First-principles data

## Ca2Pt3InAl4 in No. 115, Zn substitutional on In, 1 out of 4
DFT-PBEsol results
density of states within about 0.4 eV of the Fermi level: 0.470 states/eV per atom

## YPt6Ga in No. 123, neutral Pt monovacancy (next to 8 Pt and 4 Y), 32 atoms/cell
r2SCAN+SOC results
density of states within about 0.4 eV of the Fermi level: 0.593 states/eV per atom

## Ti4Ag3Au5 in No. 44
DFT (r2SCAN) results
density of states within about 0.4 eV of the Fermi level: 0.409 states/eV per atom

## La5Ga4Al in P4/mmm, neutral Ga vacancy (site 1 of 2), 40-atom cell
DFT-PBEsol results
density of states within about 0.4 eV of the Fermi level: 0.725 states/eV per atom

## Ti3AgAl4 in No. 10, neutral Ti monovacancy (next to 8 Al and 4 Ti), 32 atoms/cell
BEEF-vdW results
density of states within about 0.4 eV of the Fermi level: 0.734 states/eV per atom

## LaRhSn5 in P4/mmm
rev-vdW-DF2 results
density of states within about 0.4 eV of the Fermi level: 0.492 states/eV per atom

## Sc8ZrN6 in No. 148, O substitutional on N, 16.7% O substitution
HSEsol results
remark: doubtful: the average over energy may be far from the value at the Fermi level itself, and can even change the other way
density of states within about 0.4 eV of the Fermi level: 0.327 states/eV per atom

## BaSrMn2O5 in No. 123
DFT (LDA) results
remark: not the ground state
density of states within about 0.4 eV of the Fermi level: 0.297 states/eV per atom
spin polarisation near the Fermi level: 25.92 %
largest spin moment on one atom: 3.394 μB

## ScCuGe in P31m, Sn substituting for Ge (next to 3 Cu and 6 Sc), 1 in 9
DFT-PBEsol results
density of states within about 0.4 eV of the Fermi level: 0.242 states/eV per atom

## Sc4Rh2Ga in No. 166
HISS results
density of states within about 0.4 eV of the Fermi level: 0.371 states/eV per atom

## IrCu7 in No. 225, Ag substitutional on Cu (next to 10 Cu and 2 Ir), 1 out of 28
DFT (r2SCAN) results
density of states within about 0.4 eV of the Fermi level: 0.475 states/eV per atom

## SrHfP2 in No. 160, neutral Li in an interstitial position, 28 atoms/cell
hybrid DFT (HSE06) results
density of states within about 0.4 eV of the Fermi level: 0.151 states/eV per atom

## Ta2Mo2Se5Te3 in No. 156, P substitutional on Te (site 1 of 3), 1 out of 9
r2SCAN+rVV10 results
density of states within about 0.4 eV of the Fermi level: 0.321 states/eV per atom
spin polarisation near the Fermi level: 6.09 %
net spin moment of the cell: 3.971 μB
largest spin moment on one atom: 0.425 μB

## Sr2CaAl7 in P-4m2
OFR2 results
density of states within about 0.4 eV of the Fermi level: 0.401 states/eV per atom

## MoRh2 in No. 62
r2SCAN+D3(BJ) results
density of states within about 0.4 eV of the Fermi level: 0.639 states/eV per atom

## Sc4ZrNi2Bi in No. 69, Sb substitutional on Bi, 1 out of 4
DFT-PBEsol results
density of states within about 0.4 eV of the Fermi level: 1.102 states/eV per atom

## Sc4Ag2ZnAl in No. 166, neutral Ag monovacancy, 32 atoms/cell
DFT (LDA) results
density of states within about 0.4 eV of the Fermi level: 1.012 states/eV per atom

## Ti6RuSi11 in No. 1, two solute atoms far from each other
DFT (LDA) results
density of states within about 0.4 eV of the Fermi level: 0.510 states/eV per atom

## Zr3GeSi in C2/m, neutral Zr vacancy (next to 2 Ge and 2 Si), 30-atom cell
rev-vdW-DF2 results
density of states within about 0.4 eV of the Fermi level: 0.690 states/eV per atom

## HfSc8Ge3N3 in No. 8, middle dopant–dopant configuration
DFT (r2SCAN) results
density of states within about 0.4 eV of the Fermi level: 0.587 states/eV per atom

## PtTe in R-3m, Nb substituting for Pt, 1 in 14
hybrid DFT (HSE06) results
density of states within about 0.4 eV of the Fermi level: 0.370 states/eV per atom

## URuSi in No. 62, Lu substitutional on U, 1 out of 8
DFT (LDA) results
remark: doubtful: the cells may be in different spin or electronic states, so their differences needn't come from the stated change
density of states within about 0.4 eV of the Fermi level: 1.440 states/eV per atom

## Zr8Zn4InGa3 in No. 71
DFT-PBEsol results
density of states within about 0.4 eV of the Fermi level: 0.704 states/eV per atom
energy of mixing from Zr2ZnIn and Zr2ZnGa in the I4/mmm structure: 2.470 meV/atom

## V2Te in No. 129, Se substitutional on Te, 1 out of 8
DFT (LDA) results
density of states within about 0.4 eV of the Fermi level: 0.853 states/eV per atom

## Y8CP3S4 in R-3m, neutral S vacancy (site 1 of 2), 32-atom cell
DFT-PBEsol results
density of states within about 0.4 eV of the Fermi level: 0.356 states/eV per atom

## MgPb2Sn2S5 in No. 160, Se substitutional on S (site 3 of 5), 1 out of 15
DFT-PBEsol results
density of states within about 0.4 eV of the Fermi level: 0.049 states/eV per atom

## Ti2WIn in No. 123, neutral Ti monovacancy, 32 atoms/cell
DFT (r2SCAN) results
density of states within about 0.4 eV of the Fermi level: 0.653 states/eV per atom

## Zn2SnAs3 in Cc
hybrid DFT (HSE06) results
density of states within about 0.4 eV of the Fermi level: 0.345 states/eV per atom

## BaIr2GaSn in P4/nmm
r2SCAN+SOC results
density of states within about 0.4 eV of the Fermi level: 0.474 states/eV per atom

## PtSeTe in P-3m1, Bi substituting for Te, 25% Bi
DFT (r2SCAN) results
density of states within about 0.4 eV of the Fermi level: 0.324 states/eV per atom

## Ti2S3 in No. 148, Sb substitutional on S, 1 out of 18
hybrid DFT (HSE06) results
density of states within about 0.4 eV of the Fermi level: 0.370 states/eV per atom

## TaW3S2Se6 in No. 156, neutral Ta-on-W antisite defect (site 2 of 3), 36 atoms/cell
rev-vdW-DF2 results
density of states within about 0.4 eV of the Fermi level: 0.318 states/eV per atom